[r²SCAN] CaPd5Ge2(100) surface in I4/mmm, No. 139: specific surface energy = 0.93 J/m²
[r²SCAN] Fe8Ga(0001) surface in R-3, No. 148: specific surface energy = 2.55 J/m²
[r²SCAN] Fe7Ni2(12-33) surface in P-3m1, No. 164: specific surface energy = 2.55 J/m²
[r²SCAN] YAl26P27 in F-43m, (331) surface (remark: may be polar): specific surface energy = 1.26 J/m²
[r²SCAN+rVV10] Ca2AgInTe4(100) surface in I-42m, No. 121: specific surface energy = 0.43 J/m²
[r²SCAN+rVV10] Au3Sb(NO2)4(NO3)16(10-2) surface in P-1, No. 2: specific surface energy = 0.19 J/m²
[r²SCAN+rVV10] CdAl2Se4(311) surface in Fd-3m, No. 227: specific surface energy = 0.60 J/m²
[r²SCAN+rVV10] SnTe3(201) surface in P4/mmm, No. 123 (remark: perhaps lowered by a distortion): specific surface energy = 0.34 J/m²
[r²SCAN] LiNi6Ga6 in P6/mmm, (10-10) surface, no spin: specific surface energy = 1.55 J/m²
[r²SCAN] Ba8La15CrO32(10-11) surface in R-3m, No. 166 (remark: may be polar): specific surface energy = 1.01 J/m²
[LDA] L12 ScAl3(100) surface: specific surface energy = 1.56 J/m²
[r²SCAN] Y8Sc7MoO24(1-10) surface in P-1, No. 2: specific surface energy = 1.48 J/m²
[r²SCAN] Sc2Mn3RhSi4(105) surface in P-4m2, No. 115: specific surface energy = 1.76 J/m²
[r²SCAN] Cu8ScGa7O16 in C2/m, (010) surface: specific surface energy = 1.02 J/m²
[r²SCAN] InAlO3 in P63/mmc, (21-30) surface: specific surface energy = 1.44 J/m²
[r²SCAN] Ti3VMo in C2/m, (010) surface: specific surface energy = 2.15 J/m²
[r²SCAN+rVV10] As2Te2S(40-1) surface in C2/m, No. 12: specific surface energy = 0.29 J/m²
[r²SCAN] Hf15RhC8N8(10-1) surface in P1, No. 1: specific surface energy = 2.38 J/m²
[r²SCAN] Co5Si in Pmmn, (130) surface: specific surface energy = 2.00 J/m²
[r²SCAN] Cd5Te4S in R3m, (11-20) surface: specific surface energy = 0.24 J/m²
[r²SCAN] BaPt3Cu2 in P6/mmm, (11-21) surface: specific surface energy = 1.42 J/m²
[r²SCAN+rVV10] La3Pt8Ga3(110) surface in Immm, No. 71 (remark: perhaps lowered by a distortion): specific surface energy = 1.36 J/m²
[r²SCAN+rVV10] MnGa3(NO2)4(NO3)16 in P1, (011) surface: specific surface energy = 0.20 J/m²
[r²SCAN] Nd2GaTe(10-11) surface in R-3m, No. 166: specific surface energy = 0.79 J/m²
[r²SCAN] Nb3Al(0001) surface in P63/mmc, No. 194 (remark: perhaps lowered by a distortion): specific surface energy = 1.90 J/m²
[r²SCAN] NdCu2Mn5O12(121) surface in Immm, No. 71: specific surface energy = 1.46 J/m²
[r²SCAN] Nd3HoZr4O14(11-20) surface in R-3m, No. 166: specific surface energy = 1.36 J/m²
[r²SCAN+rVV10] Cu2CdGeTe3Se(010) surface in Cm, No. 8: specific surface energy = 0.54 J/m²
[GGA-PBEsol] ordered Hf0.5Ti0.5W2(311) surface in F-43m, No. 216: specific surface energy = 3.20 J/m²
[r²SCAN] Nd2CoC(001) surface in Immm, No. 71: specific surface energy = 0.63 J/m²
[r²SCAN] Y3Ge2 in P4/mbm, (301) surface: specific surface energy = 1.26 J/m²
[r²SCAN] Y5Pb4(010) surface in Cmce, No. 64: specific surface energy = 1.02 J/m²